First-principles data

According to transition-state theory on HSE06-D3(BJ)//r2SCAN+rVV10, the reaction O-H* + Ru(cymene)(chd) → O-Ru(chd)(cymene·H)* (Ru(cymene)(chd) = (1,3-cyclohexadiene)(p-cymene)ruthenium) at a full inhibitor layer of bis(dimethylamino)dimethylsilane (bound by SiMe2(NMe2)2 + H* → SiC4H12N* + C2H7N; 2.1 per nm²) on amorphous SiO₂ with 4.1×10¹⁴ OH/cm² (at a gas pressure of 10 Pa, in a 1.45 nm² simulation cell) (remark: not checked against measurements; from a constrained structure, not a true saddle; one patch of a glass that a learned potential made; the product can fall back, so it assumes a further step that takes 1 s; the slab has a lower form; with estimated vibrations) has a log10 of the net rate per site in s⁻¹, ignoring competing reactions (150 °C) of -32.0, a log10 of the net rate per site in s⁻¹, ignoring competing reactions (250 °C) of -29.0 and a log10 of the net rate per site in s⁻¹, ignoring competing reactions (350 °C) of -27.0.